Computed values

Compound  Space group  System  Theory  Remark  Result
Ti3Co2NiSi3  P3m1  on the lattice of Hf3Co2NiSi3  r2SCAN meta-GGA  -  near-Fermi-level density of states (DOS, window half-width ≈ 0.2 eV) 0.436 states/eV per atom
CrRh₄  #87  -  DFT (PBEsol)  -  E_f -0.06 eV atom⁻¹
MgScIr₄  #216  -  HSE12s  -  atomic volume 16.2 Å^3/atom
Pd3Cu2  R-3m  -  MACE-MPA-0 (machine-learned potential)  without LO-TO splitting  highest-frequency Γ mode without LO–TO splitting 231 cm-1
MoAu7  P-6m2  -  AM05  doubtful: it includes the strain energy of another functional's geometry  E_f 0.21 eV atom⁻¹
FeCo₃Pt₂Ni₂  #115  at 4 GPa  HISS  -  magnetization M 1.45 μB per atom
Co₃PtCu₄  #10  -  OFR2  -  calculated band-gap energy 0.00 eV
BaNiPb2  Cmcm  +1% uniaxial strain along [100]  DFT (PBEsol)  -  near-Fermi-level density of states (DOS, window half-width ≈ 0.2 eV) 0.684 states/eV per atom; E(ε) − E(0) 0.470 meV per atom; σ_uniaxial (tensile > 0) 0.536 GPa
Li₂SrSe₂  #164  -  LDA (VWN)  -  direction-averaged hole mass mh (harmonic mean) 0.497 m0
CoGeF₄  #31  -  DFT (PBEsol)  -  E_f -1.74 eV atom⁻¹
Ba2CoB2O6  R-3m  -  DFT (PBEsol)  -  calculated band-gap energy 0.00 eV
Co8PtIr  P3m1  -  r2SCAN meta-GGA  -  calculated band-gap energy 0.00 eV